DFT results

Compound; Space group; System; Method; Result
NbMo2Pt2Si6; Cm, #8; -; DFT-LDA; calculated Eg 0.0 eV
Al2SbBi; I-42d; (110) surface, 8.8 Å film; TASK; ionization potential 4.8 eV